Simulation summary

Formula, Symmetry, Functional, Energy of formation [eV/atom]
Ti3WAl2, #164, r2SCAN, -0.38
ScCo2Zn, #225, r2SCAN, -0.08
Ir3BeSi2, #164, r2SCAN, -0.50
SrLaNiSn, Pnma, r2SCAN, -0.46